First-principles data

compound, space group, system, method, ionization potential [eV]
Al2GaAsSb2, #119, "(1 0 0) surface, d_slab = 8.5 Å", HSE06, 5.17